regular Sn-Al bond with added 2 F near the interface of amorphous Al2O3 on SnO(001), 0.7 Å from interface 1 on the SnO side by r²SCAN+rVV10 (remark: one site in one model; not checked against measurements) => binding energy (positive if bound) relative to 2 separate atoms of interstitial F 5.5 Å into the SnO (Fermi level at the VBM of SnO) 2.11 eV, binding energy (positive if bound) relative to 2 separate atoms of interstitial F 5.5 Å into the SnO (Fermi level at mid-gap of SnO) 2.11 eV, binding energy (positive if bound) relative to 2 separate atoms of interstitial F 5.5 Å into the SnO (Fermi level at the CBM of SnO) 2.11 eV